Crystal, Symmetry, System, Theory, Remark, Result
clinopyroxene MnSrGe2O6, -, -, Boltzmann equation in r2SCAN+U, without scattering by spins, "ratio of κ_ph along the most conductive direction to that along the least conductive (300 K, Boltzmann equation, r²SCAN+U) 1.35; lattice thermal conductivity along the least conductive direction at room temperature (BTE, r2SCAN+U) 3.86 W m⁻¹ K⁻¹; mean phonon thermal conductivity κ_ph at room temperature calculated using r2SCAN with a Hubbard U correction 4.55 W m⁻¹ K⁻¹"
magnesium cadmium telluride (Mg2CdTe3), No. 9, "gap: HSE06, wavelength: 589, thickness: 30", "r2SCAN with independent particles and HSE06's gap, at 589 nm", -, n at 589 nm (for ħω < direct E_g) 2.58; double refraction at 589 nm (if that is longer than the direct-gap wavelength) 0.011
Al5As3Se3, No. 25, -, Boltzmann equation in the hybrid HSE06, -, "κ_C/(κ_P + κ_C) at room temperature (phonon BTE, HSE06) 0.94 %; κ_L,max/κ_L,min (HSE06, 300 K) 2.56; lowest principal lattice thermal conductivity κ_lat at room temperature with the HSE06 hybrid functional 9.06 W m⁻¹ K⁻¹; mode-averaged phonon linewidth normalized by frequency at room temperature with the HSE06 hybrid functional 0.5 %; orientationally averaged κ_ph at room temperature from the BTE with HSE06 force constants 15.24 W m⁻¹ K⁻¹"
Sr-Ga-Sn compound SrGaSn, No. 194, -, "r2SCAN, intrinsic part, bands filled at 300 K", -, r²SCAN intrinsic SHC for a spin current polarized along its flow direction 5 ħ/e S/cm; spin Hall conductivity (r2SCAN) 19 ħ/e S/cm